DFT results

Task: estimate the DFT-PBEsol result for the Sn<sub>Zn</sub> defect in tetragonal Ca<sub>2</sub>ZnGa<sub>4</sub>Al<sub>3</sub> in P-4m2, tetragonal (1-in-4 replacement).
Answer: density of states within about 0.4 eV of the Fermi level 0.228 states/eV per atom

Task: estimate the r2SCAN+rVV10 result for Ca substituting for Sr in Sr2Pd3 in C2/c (1 in 12).
Answer: density of states within about 0.4 eV of the Fermi level 0.288 states/eV per atom

Task: estimate the optB88-vdW result for the Va<sub>Y</sub><sup>0</sup> defect in hexagonal Y<sub>3</sub>Rh<sub>3</sub>In<sub>2</sub> in P6<sub>3</sub>/mcm, hexagonal (cell size N<sub>atoms</sub> = 32).
Answer: density of states within about 0.4 eV of the Fermi level 0.657 states/eV per atom

Task: estimate the DFT-PBEsol result for Au substituting for Ni (site 2 of 4) in IrNi2CuAl4 in Pmm2 (25% Au).
Answer: density of states within about 0.4 eV of the Fermi level 0.297 states/eV per atom

Task: estimate the TM result for the Pt<sub>Co</sub> defect in Heusler Co<sub>2</sub>MnGa in Fm-3m, cubic (1-in-16 replacement).
Answer: density of states within about 0.4 eV of the Fermi level 0.580 states/eV per atom, spin polarisation near the Fermi level 57.42 %, net spin moment of the cell 33.53 μB and largest spin moment on one atom 2.748 μB

Task: estimate the HSE12s result for monoclinic Y<sub>2</sub>Fe<sub>2</sub>CSn<sub>2</sub> in C2/m, monoclinic.
Answer: density of states within about 0.4 eV of the Fermi level 0.398 states/eV per atom

Task: estimate the DFT (LDA) result for pyrite-type PdSe<sub>2</sub>.
Answer: density of states within about 0.4 eV of the Fermi level 0.572 states/eV per atom

Task: estimate the HSE03 result for hexagonal Y<sub>7</sub>Pt<sub>3</sub> in P6<sub>3</sub>mc, hexagonal.
Answer: density of states within about 0.4 eV of the Fermi level 1.232 states/eV per atom

Q: What does DFT-PBEsol give for tetragonal YbRu<sub>2</sub>Ge<sub>2</sub> in I4/mmm, tetragonal?
A: The density of states within about 0.4 eV of the Fermi level is 3.157 states/eV per atom.

Task: estimate the SG4 result for the Zn<sub>In</sub> defect in cubic MgCu<sub>4</sub>In in F-43m, cubic (1-in-4 replacement).
Answer: density of states within about 0.4 eV of the Fermi level 0.399 states/eV per atom

Task: estimate the DFT-PBEsol result for monoclinic Y<sub>3</sub>RhPd<sub>2</sub>InSn<sub>2</sub> in Cm, monoclinic.
Answer: density of states within about 0.4 eV of the Fermi level 0.538 states/eV per atom

Q: What does DFT-HSE06 give for trigonal ordered Ta<sub>0.5</sub>Nb<sub>0.5</sub>MoP<sub>2</sub> in P3m1, trigonal?
A: The density of states within about 0.4 eV of the Fermi level is 0.315 states/eV per atom.

Q: What does DFT (LDA) give for hexagonal HfCo<sub>6</sub>As<sub>4</sub> in P-6m2, hexagonal?
A: The density of states within about 0.4 eV of the Fermi level is 0.744 states/eV per atom.

Task: estimate the DFT-PBEsol result for the Ni<sub>Sn</sub><sup>0</sup> defect in cubic Ni<sub>7</sub>Sn in Fm-3m, cubic (cell size N<sub>atoms</sub> = 32).
Answer: density of states within about 0.4 eV of the Fermi level 1.429 states/eV per atom, spin polarisation near the Fermi level -45.97 %, net spin moment of the cell 12.22 μB and largest spin moment on one atom 0.607 μB

Q: What does DFT-r2SCAN give for the Mg<sub>Pt</sub><sup>0</sup> defect (site 4 of 5) in monoclinic Mg<sub>4</sub>Pt<sub>5</sub>Sn<sub>6</sub> in Cm, monoclinic (cell size N<sub>atoms</sub> = 45)?
A: The density of states within about 0.4 eV of the Fermi level is 0.367 states/eV per atom.

Q: What does DFT-PBEsol give for the Va<sub>Al</sub><sup>0</sup> defect (next to 4 Al and 12 Mn) in trigonal HfMn<sub>8</sub>Al<sub>3</sub> in P3m1, trigonal (cell size N<sub>atoms</sub> = 36) (remark: doubtful)?
A: The density of states within about 0.4 eV of the Fermi level is 1.079 states/eV per atom, the spin polarisation near the Fermi level is 2.34 %, the net spin moment of the cell is 2.142 μB and the largest spin moment on one atom is 0.891 μB.

Q: What does OFR2 give for the Ag<sub>Rh</sub> defect in rhombohedral La<sub>2</sub>Rh<sub>3</sub>Au in R-3m, rhombohedral (1-in-12 replacement)?
A: The density of states within about 0.4 eV of the Fermi level is 0.669 states/eV per atom.

Task: estimate the HSEsol result for the Va<sub>Pd</sub><sup>0</sup> defect in tetragonal Pd<sub>2</sub>Ge in I4/mmm, tetragonal (cell size N<sub>atoms</sub> = 24).
Answer: density of states within about 0.4 eV of the Fermi level 0.302 states/eV per atom

Q: What does r2SCAN-L give for the Pb<sub>Ta</sub> defect in rhombohedral TaMo<sub>6</sub> in R-3, rhombohedral (1-in-5 replacement)?
A: The density of states within about 0.4 eV of the Fermi level is 0.604 states/eV per atom.

Task: estimate the DFT-PBEsol result for hexagonal VMo<sub>2</sub>NbSe<sub>8</sub> in P-6m2, hexagonal.
Answer: density of states within about 0.4 eV of the Fermi level 0.350 states/eV per atom, spin polarisation near the Fermi level -10.75 % and largest spin moment on one atom 1.197 μB

Task: estimate the DFT-r2SCAN result for orthorhombic Ag<sub>3</sub>SiTe<sub>4</sub> in Pmn2<sub>1</sub>, orthorhombic.
Answer: density of states within about 0.4 eV of the Fermi level 0.527 states/eV per atom

Task: estimate the DFT (LDA) result for the Va<sub>Ga</sub><sup>0</sup> defect (13-fold site) in rhombohedral BaIr<sub>2</sub>PdGa<sub>4</sub> in R-3m, rhombohedral (cell size N<sub>atoms</sub> = 32).
Answer: density of states within about 0.4 eV of the Fermi level 0.448 states/eV per atom

Task: estimate the WC result for SrAu3Ge in C2/m.
Answer: density of states within about 0.4 eV of the Fermi level 0.373 states/eV per atom

Q: What does DFT (LDA) give for triclinic Ta<sub>10</sub>CuPd in P-1, triclinic?
A: The density of states within about 0.4 eV of the Fermi level is 0.837 states/eV per atom.

Q: What does DFT-r2SCAN give for the Bi<sub>Ag</sub> defect in L12 Ag<sub>3</sub>In (1-in-24 replacement) (remark: doubtful)?
A: The density of states within about 0.4 eV of the Fermi level is 0.288 states/eV per atom.

Q: What does DFT-PBEsol give for Sn substituting for P in Sc6P2As3Sb in C2/m (1 in 6) (remark: doubtful: it relaxed to a cell whose proportions differ from the given one's by over 8%)?
A: The density of states within about 0.4 eV of the Fermi level is 0.245 states/eV per atom.

Task: estimate the DFT-PBEsol result for Cr substituting for Mn in MnIr2Ga in Fm-3m (1 in 8).
Answer: density of states within about 0.4 eV of the Fermi level 0.525 states/eV per atom, spin polarisation near the Fermi level 87.25 %, net spin moment of the cell 31.19 μB and largest spin moment on one atom 3.427 μB

Q: What does rMS-RPBEl give for the As<sub>C</sub> defect (site 6 of 6) in triclinic GeSi<sub>3</sub>C<sub>3</sub>Sn in P1, triclinic (1-in-12 replacement)?
A: The density of states within about 0.4 eV of the Fermi level is 0.143 states/eV per atom.

Q: What does DFT-HSE06 give for the C<sub>i</sub><sup>0</sup> defect in monoclinic BaSbAs<sub>2</sub> in C2/m, monoclinic (cell size N<sub>atoms</sub> = 32)?
A: The density of states within about 0.4 eV of the Fermi level is 0.074 states/eV per atom.

Task: estimate the BLYP result for the As<sub>Sn</sub> defect in tetragonal ordered CaPd<sub>2</sub>Sn<sub>0.5</sub>Si<sub>1.5</sub> in P-4m2, tetragonal (1-in-4 replacement).
Answer: density of states within about 0.4 eV of the Fermi level 0.477 states/eV per atom

Q: What does DFT-PBEsol give for tetragonal BaIn<sub>4</sub>Ge<sub>2</sub> in P4<sub>2</sub>/mnm, tetragonal?
A: The density of states within about 0.4 eV of the Fermi level is 0.468 states/eV per atom.

Task: estimate the BLYP result for a neutral Ba vacancy (14-fold site) in Ba5Pd2Bi in Fmmm (32-atom cell) (remark: doubtful: the average over energy may be far from the value at the Fermi level itself, and can even change the other way).
Answer: density of states within about 0.4 eV of the Fermi level 0.736 states/eV per atom